Simulation summary

alpha-aluminum(III) oxide (R$\bar{3}$c), Os substituting for Al, charge +2, spin 3/2, about C3 symmetry, nucleus: Al with 6 O at 1.82 to 2.03 Å, 3.6 Å from the atom with the most spin, mean of 3 alike | r2SCAN on HSE06 geometries | ²⁷Al quadrupolar coupling constant: 3.66 MHz | Voronoi atomic spin population ρ: 0.005 electrons
wurtzite AlN (P63mc), Ca on Al's site next to O on N's site, charge +1, spin 1/2, about C1 symmetry, nucleus: Al with 4 N at 1.85 to 1.90 Å, 1.9 Å from the atom with the most spin | PBEsol on HSE06 geometries | ²⁷Al quadrupolar coupling constant: 4.66 MHz | Voronoi atomic spin population ρ: -0.002 electrons